trigonal NbWS3Te (#156), neutral missing W atom (VW), 24-atom supercell, +0.8% in-plane biaxial strain, (0001)-oriented in the ordered crystal's frame
functional: rev-vdW-DF2
average outward relaxation of the first-neighbor shell around the defect: -0.014 Å
maximum atomic displacement in the host lattice: 0.270 Å

monoclinic NiAgCu4 (#8), (010) slab, slab thickness = 5.5 Å
functional: EAM (force field)
surface energy per unit area: 1.45 J/m^2